First-principles data

DFT-r2SCAN predicts that ErYO2(OH)2 (Pm) has a formation enthalpy of -2.90 eV atom⁻¹. DFT-r2SCAN predicts that ThPa3O8 (R-3m) has a formation enthalpy of -3.91 eV atom⁻¹. DFT-r2SCAN gives CsGd(NH2)4 (Cc) a formation enthalpy of -0.59 eV atom⁻¹. DFT-r2SCAN gives TlPb2OsO6 (P21/c) a formation enthalpy of -1.13 eV atom⁻¹. DFT-r2SCAN gives Hg3O(AsO4) (P21/c) a formation enthalpy of -0.80 eV atom⁻¹. DFT-r2SCAN gives CaYPt2 (Pmn21) a formation enthalpy of -1.17 eV atom⁻¹. DFT-r2SCAN gives TiCrCo2 (P4/mmm) a formation enthalpy of -0.20 eV atom⁻¹. DFT-r2SCAN predicts that Ca8IrSn2 (C2/m) has a formation enthalpy of -0.49 eV atom⁻¹. r²SCAN+rVV10 gives Fr2YbBr4 (I4/mmm) a formation enthalpy of -2.11 eV atom⁻¹. r²SCAN+rVV10 predicts that Rb2CaCd2Te4 (C2/m) has a formation enthalpy of -1.14 eV atom⁻¹. DFT-r2SCAN gives Ca5Zn2N (Pnma) a formation enthalpy of -0.40 eV atom⁻¹. r²SCAN+U gives CaMg14NiO16 (P4/mmm) a formation enthalpy of -2.92 eV atom⁻¹. r²SCAN+rVV10 gives KCu2RuBr8 (P-1) a formation enthalpy of -0.64 eV atom⁻¹. DFT-r2SCAN predicts that Pd8Pt2Te (C2/m) has a formation enthalpy of -0.11 eV atom⁻¹. DFT-r2SCAN gives CaPt2In5 (Immm) a formation enthalpy of -0.58 eV atom⁻¹. r²SCAN+rVV10 predicts that BaOsO4I (C2/m) has a formation enthalpy of -1.62 eV atom⁻¹. r²SCAN+rVV10 predicts that Rb6ZnCl8 (R-3) has a formation enthalpy of -2.09 eV atom⁻¹. r²SCAN+U predicts that YUO4 (R-3m) has a formation enthalpy of -3.79 eV atom⁻¹. DFT-r2SCAN predicts that ZrRhPtAu (Pmmm) has a formation enthalpy of -0.84 eV atom⁻¹. DFT-r2SCAN gives BaPd4Au8 (I4/mmm) a formation enthalpy of -0.28 eV atom⁻¹. r²SCAN+rVV10 gives K2Pb2S3 (I213) a formation enthalpy of -0.95 eV atom⁻¹. DFT-r2SCAN predicts that Ca2AgZn (P4/mmm) has a formation enthalpy of -0.24 eV atom⁻¹. DFT-r2SCAN gives Mg4AgAu3 (R-3m) a formation enthalpy of -0.52 eV atom⁻¹. DFT-r2SCAN predicts that Ca2MgIn5 (I4/mmm) has a formation enthalpy of -0.39 eV atom⁻¹.